{"formula": "tungsten disilicide", "case": "[001]-oriented step edge on the (110) face, C11b, (1×1), step height one layer", "xc": "RPBE on rescaled PBEsol geometries", "remark": "not checked against measurements; fitted to a few narrow terraces", "step-step repulsion coefficient A (in an energy per length of A/w² for terraces of width w) [meV Å]": 800}